## melt-quenched amorphous InGaZnO4 (quench rate 270 K/ps), O atom (bonded to 2 Ga and 1 Zn; 3.07 Å from the defect) at interstitial H (charge +1; as a hydroxyl; nearest metals Ga at 2.4 Å, Zn at 2.5 Å, Zn at 2.6 Å, In at 2.9 Å and Zn at 2.9 Å)
r²SCAN results
remark: not checked against measurements; a learned potential made the glass; includes a lasting rearrangement of the glass; without the cell's charged background, about 0.2 eV higher per unit of positive charge; with the core hole its sign may differ
initial-state O 1s binding energy relative to the average for oxygen in the defect-free film: 0.64 eV
initial-state ΔBE(O 1s) vs. the same atom without the defect: 0.20 eV

## amorphous In-Ga-O with In:Ga = 3:1, O atom (bonded to 3 In and 1 Ga; 2.77 Å from the defect) at an O vacancy (charge 0; the missing O was bonded to 4 In; nearest metals In at 1.8 Å, In at 2.2 Å, In at 2.3 Å, In at 2.4 Å and Ga at 3.6 Å)
r²SCAN results
remark: not checked against measurements; a learned potential made the glass; with the core hole its sign may differ
initial-state O 1s binding energy relative to the average for oxygen in the defect-free film: -0.12 eV
initial-state ΔBE(O 1s) vs. the same atom without the defect: -0.33 eV

## amorphous mixed oxide of indium, gallium and zinc in the atomic proportions 4:1:1, O atom (bonded to 2 In and 2 Zn; 2.66 Å from the defect) at an O vacancy holding one H (charge +1; as H on metal; the missing O was bonded to 2 In, 1 Ga and 1 Zn; nearest metals Ga at 2.0 Å, Zn at 2.2 Å, In at 2.4 Å, In at 2.6 Å and In at 2.8 Å)
r²SCAN results
remark: not checked against measurements; a learned potential made the glass; without the cell's charged background, about 0.2 eV higher per unit of positive charge; with the core hole its sign may differ
initial-state O 1s binding energy relative to the average for oxygen in the defect-free film: 0.23 eV
initial-state ΔBE(O 1s) vs. the same atom without the defect: 0.31 eV

## amorphous In-Ga-Zn oxide (In:Ga:Zn = 1:1:2), O atom (bonded to 2 In, 1 Ga and 1 Zn; to 2 In and 1 Ga without the defect; 3.34 Å from the defect) at an O vacancy (charge 0; the missing O was bonded to 3 In and 1 Zn; nearest metals In at 1.8 Å, Zn at 1.8 Å, In at 2.2 Å, In at 2.9 Å and Zn at 3.7 Å)
r²SCAN results
remark: not checked against measurements; a learned potential made the glass; with the core hole its sign may differ
initial-state O 1s binding energy relative to the average for oxygen in the defect-free film: 0.29 eV
initial-state ΔBE(O 1s) vs. the same atom without the defect: -0.01 eV